compound, symmetry, case, theory, remark, result
rock-salt LaTe, Fm-3m, "(110) surface, 13.6 Å film", rVV10, doubtful, average DOS within approximately ±0.2 eV of the Fermi level 0.741 states/eV per atom
monoclinic CoSb2, P2_1/c, "(0 0 1) surface plane, 8.8 Å thick layer", DFT-PBE, -, average DOS within approximately ±0.2 eV of the Fermi level 0.835 states/eV per atom
LuReNiAl, F-43m, "(1 1 0) surface plane, 6.7 Å thick layer", DFT-PBE, -, average DOS within approximately ±0.2 eV of the Fermi level 0.984 states/eV per atom
MoP2, C2/m, "(1 0 0) surface plane, 11.2 Å thick layer", DFT-PBE, -, average DOS within approximately ±0.2 eV of the Fermi level 0.399 states/eV per atom
body-centered cubic K, -, -, revPBE, -, average DOS within approximately ±0.2 eV of the Fermi level 0.649 states/eV per atom; ⟨v_F⟩ 9.274 10⁵ m/s
IrSn2, Fm-3m, "(1 1 1) surface plane, 11.0 Å thick layer", DFT-r2SCAN, -, average DOS within approximately ±0.2 eV of the Fermi level 0.622 states/eV per atom
AgPb, Pm-3m, "(1 1 0) surface plane, 15.5 Å thick layer", revPBE, -, average DOS within approximately ±0.2 eV of the Fermi level 0.461 states/eV per atom
hexagonal TaB2, -, -, rev-vdW-DF2, -, average DOS within approximately ±0.2 eV of the Fermi level 0.334 states/eV per atom; ⟨v_F⟩ 8.737 10⁵ m/s
Ru2FePb, Fm-3m, "(110) surface, 4.4 Å film", DFT-PBEsol, -, average DOS within approximately ±0.2 eV of the Fermi level 1.480 states/eV per atom; spin polarization around the Fermi energy 15.15 %; largest on-site spin moment 2.458 μB
ordered Hf0.5Zr0.5C, P-6m2, "(11-20) surface plane, 10.0 Å thick layer", DFT-r2SCAN, -, average DOS within approximately ±0.2 eV of the Fermi level 0.364 states/eV per atom
Mn2AlB2 MAB phase, Cmmm, "(100) surface, 7.2 Å film", DFT-PBEsol, -, average DOS within approximately ±0.2 eV of the Fermi level 0.611 states/eV per atom; spin polarization around the Fermi energy 0.54 %; largest on-site spin moment 2.249 μB
GaBi, P4/nmm, -, MS2, -, average DOS within approximately ±0.2 eV of the Fermi level 0.312 states/eV per atom; ⟨v_F⟩ 6.461 10⁵ m/s
AlCu, R-3m, -, DFT-PBEsol, -, average DOS within approximately ±0.2 eV of the Fermi level 0.308 states/eV per atom; ⟨v_F⟩ 9.626 10⁵ m/s
Ti2NbN3, Immm, "(0 1 0) surface plane, 6.5 Å thick layer", DFT-PBE, -, average DOS within approximately ±0.2 eV of the Fermi level 0.428 states/eV per atom
Ta2C, R-3m, -, DFT-PBEsol, -, average DOS within approximately ±0.2 eV of the Fermi level 0.609 states/eV per atom; ⟨v_F⟩ 3.843 10⁵ m/s
Au2InSn, Pmn21, "(100) surface, 4.0 Å film", DFT-PBE, doubtful, average DOS within approximately ±0.2 eV of the Fermi level 0.340 states/eV per atom
HfPdAl, F-43m, "(110) surface, 6.5 Å film", DFT-PBEsol, -, average DOS within approximately ±0.2 eV of the Fermi level 1.072 states/eV per atom
NbSeTe, P-3m1, "sheet, 1 layer", PBE+D3(BJ), -, average DOS within approximately ±0.2 eV of the Fermi level 1.035 states/eV per atom
YPtZn, I4mm, "(1 1 0) surface plane, 5.0 Å thick layer", DFT-PBEsol, -, average DOS within approximately ±0.2 eV of the Fermi level 0.755 states/eV per atom
Ti3SnSe8, P-3m1, "sheet, 1 layer", DFT (LDA), doubtful, average DOS within approximately ±0.2 eV of the Fermi level 0.234 states/eV per atom
Ag, Fm-3m, "(001) surface, 12.4 Å film", DFT (LDA), -, average DOS within approximately ±0.2 eV of the Fermi level 0.276 states/eV per atom
Ti2Sn, P63/mmc, "(11-20) surface, 4.7 Å film", DFT (LDA), -, average DOS within approximately ±0.2 eV of the Fermi level 1.308 states/eV per atom
Hf2ZrTaSe8, C2/m, "nanosheet, 2 layers thick", rev-vdW-DF2, -, average DOS within approximately ±0.2 eV of the Fermi level 0.295 states/eV per atom
Hf2CSi, Pmn2_1, "(1 0 0) surface plane, 8.0 Å thick layer", DFT-PBE, -, average DOS within approximately ±0.2 eV of the Fermi level 0.523 states/eV per atom